When the (001) surface of Ti$_5$NbBi$_2$ (P$\bar{4}$m2) (top layer a half-occupied layer of Ti, then Bi) is calculated with r2SCAN, the outer atoms move out from slab middle (Ti) is -0.22 Å.

We ran r2SCAN on the (001) surface of Ag6SiO4(SO4) (I41/amd) (ending in half a plane of Ag over 4 O) and found that its outer atoms move out from slab middle (Ag) is -0.52 Å.

When the (010) surface of C$_{12}$H$_8$Ag$_2$FeN$_8$ (C2/c) (top layer a half-occupied layer of H, then 2 C, 2 N, a half-occupied layer of H and 2 C) is calculated with r2SCAN+rVV10, the outer atoms move out from slab middle (H) is 0.07 Å.

We ran r2SCAN on the (01-12) surface of PuS (R-3m) (ending in PuS over PuS) and found that its outer atoms move out from slab middle (Pu) is -0.12 Å and its outer atoms move out from slab middle (S) is 0.12 Å.